Crystal & Space group & Case & Method & Result \\
\hline
Ga3Te4 & C2/m & - & DFT-PBEsol & electronic DOS in a window of about ±0.2 eV centered on the Fermi energy 0.235 states/eV per atom \\
CuCNS & P63mc & -0.8% uniaxial strain along [1-100] & DFT-PBEsol & mean lateral strain ε$_{lat}$ 0.246 % \\
La2CuP2O & C2/m & -0.5% biaxial strain in the (001) plane & MACE-MPA-0 (machine-learned potential) & strain energy 0.546 meV per atom; average of the two in-plane principal stresses (tension taken as positive) -0.879 GPa \\
tetragonal Bi2 Fe1 Pd1 Ti2 & I$\bar{4}$2d & 2.5 GPa & DD-r²SCANH & calculated bandgap 0.90 eV \\
SrCaIrPtSn4 & Amm2 & +1% biaxial strain in the (001) plane & DFT-HSE06 & electronic DOS in a window of about ±0.2 eV centered on the Fermi energy 0.311 states/eV per atom; strain energy 2.830 meV per atom; average of the two in-plane principal stresses (tension taken as positive) 1.837 GPa \\
Sc2Au2Zn3 & C2/m & -1.2% biaxial strain in the (100) plane & DFT-PBEsol & average volume per atom 17.0 A^3/atom \\
HfZr2CoNi2Al3 & Amm2 & +2% biaxial strain in the (001) plane & DFT-r2SCAN & distance from Al to its farthest first-shell neighbor 3.047 Å; strain perpendicular to the (001) plane -1.864 % \\
rhombohedral B3 Cr1 & R$\bar{3}$m & - & rSCAN & electronic DOS in a window of about ±0.2 eV centered on the Fermi energy 0.168 states/eV per atom \\